Simulation summary

| formula | symmetry | theory | result |
|---|---|---|---|
| HfTi3Mo2Ge4 | Amm2 | r²SCAN | density 8.320 g cm⁻³; average nearest-neighbor distance 2.551 Å; a-axis length 3.603 Å; b-axis lattice constant 9.374 Å; length of lattice vector c 9.509 Å; average Ti-site bond length (6 nearest neighbors) 2.660 Å |
| In$_2$Ga$_2$Al$_3$As$_7$ (indium gallium aluminum arsenide) | R3m, rhombohedral | PBEsol | density 4.752 g cm⁻³; average nearest-neighbor distance 2.476 Å; a-axis length 4.094 Å; length of lattice vector c 70.38 Å; average As-site bond length (4 nearest neighbors) 2.511 Å |